DFT results

DFT (r2SCAN) predicts that Rh2IrAu (P4/mmm) has a V_zz(Au) of 5.77 ×10²¹ V/m², a (V_xx − V_yy)/V_zz at the Au site of 0.00, an absolute value of eQV_zz/h at the gold nucleus of 76.3 MHz and an Au NQR frequency ν_NQR (highest line) of 38.2 MHz. DFT (r2SCAN) gives Zr4IrAg (P4/mmm) a V_zz(Ir) of -13.0 ×10²¹ V/m², a (V_xx − V_yy)/V_zz at the Ir site of 0.00, an absolute value of eQV_zz/h at the iridium nucleus of 256 MHz and an Ir NQR frequency ν_NQR (highest line) of 128 MHz. DFT (r2SCAN) predicts that V2MoAu (P4/nmm) has a V_zz(Au) of -11.2 ×10²¹ V/m² and a (V_xx − V_yy)/V_zz at the Au site of 0.00. DFT (r2SCAN) predicts that Pd15PtSn4 (P4/mmm) has a V_zz(Pt) of -5.56 ×10²¹ V/m² and a (V_xx − V_yy)/V_zz at the Pt site of 0.00. r2SCAN+rVV10 predicts that tetradymite (Bi2Te2S) (R-3m) has a V_zz(Bi) of -0.81 ×10²¹ V/m², an absolute value of eQV_zz/h at the bismuth nucleus of 8.22 MHz, a Bi NQR frequency ν_NQR (highest line) of 1.37 MHz, a V_zz(Te) of -1.10 ×10²¹ V/m² and a (V_xx − V_yy)/V_zz at the Te site of 0.00. DFT (r2SCAN) gives YIrGe2 (Immm) a V_zz(Ir) of -15.4 ×10²¹ V/m², a (V_xx − V_yy)/V_zz at the Ir site of 0.75, an absolute value of eQV_zz/h at the iridium nucleus of 305 MHz and an Ir NQR frequency ν_NQR (highest line) of 166 MHz. DFT (r2SCAN) gives RhPd8Au2 (C2/m) a V_zz(Au) of -2.07 ×10²¹ V/m², a (V_xx − V_yy)/V_zz at the Au site of 0.14, an absolute value of eQV_zz/h at the gold nucleus of 27.4 MHz and an Au NQR frequency ν_NQR (highest line) of 13.8 MHz. DFT (r2SCAN) predicts that YAu (Cmcm) has a V_zz(Au) of 21.4 ×10²¹ V/m², a (V_xx − V_yy)/V_zz at the Au site of 0.08, an absolute value of eQV_zz/h at the gold nucleus of 283 MHz and an Au NQR frequency ν_NQR (highest line) of 141 MHz.